{"compound": "N₂P₃Sc₄Ta", "space_group": "Imm2", "method": "DFT-LDA", "remark": "doubtful: it includes the strain energy of another functional's geometry", "formation energy referenced to the Immm phases of Sc₄TaN₅ and Sc₄TaP₅ [meV atom⁻¹]": 262.0}